First-principles data

Task: estimate the DFT-HSE06 result for tetragonal Ir2CoNiAl4 in P4mm.
Answer: elastic stiffness c13 121.9 GPa, elastic stiffness c33 347.0 GPa, elastic stiffness c44 134.9 GPa, highest spin moment of any atom 1.342 μB, Poisson's ratio (Voigt–Reuss–Hill average) 0.235 and polycrystalline longitudinal elastic wave velocity vl 6.119 km/s

Q: What does DFT-PBEsol give for hexagonal Co4PdNi in P-6m2?
A: The elastic stiffness c13 is 135.3 GPa, the elastic stiffness c33 is 412.2 GPa, the elastic stiffness c44 is 89.46 GPa, the highest spin moment of any atom is 1.770 μB, the Poisson's ratio (Voigt–Reuss–Hill average) is 0.297 and the polycrystalline longitudinal elastic wave velocity vl is 6.141 km/s.

Task: estimate the DFT-r2SCAN result for HfZrIr2Co2Tl2 in P-4m2.
Answer: elastic stiffness c13 147.0 GPa, elastic stiffness c33 214.4 GPa, elastic stiffness c44 86.69 GPa, highest spin moment of any atom 1.469 μB, Poisson's ratio (Voigt–Reuss–Hill average) 0.343 and polycrystalline longitudinal elastic wave velocity vl 4.138 km/s

Task: estimate the DFT-r2SCAN result for tetragonal Ru2RhAl in P4/mmm.
Answer: elastic stiffness c13 203.4 GPa, elastic stiffness c33 376.4 GPa, elastic stiffness c44 142.0 GPa, Poisson's ratio (Voigt–Reuss–Hill average) 0.333, polycrystalline longitudinal elastic wave velocity vl 6.186 km/s and transverse sound velocity vt of the polycrystalline aggregate 3.093 km/s